amorphous InGaZnO4 of low density (4.75 g/cm³), Zn atom (bonded to 4 O; 3.67 Å from the defect) at interstitial H (charge +1; as a hydroxyl; nearest metals In at 2.6 Å, In at 2.6 Å, Zn at 3.7 Å, Zn at 3.7 Å and Zn at 3.8 Å)
functional: HSE06 on r2SCAN geometries
remark: such values missed their lab check; a learned potential made the glass
⁶⁷Zn quadrupole coupling constant (C_Q): -16.7 MHz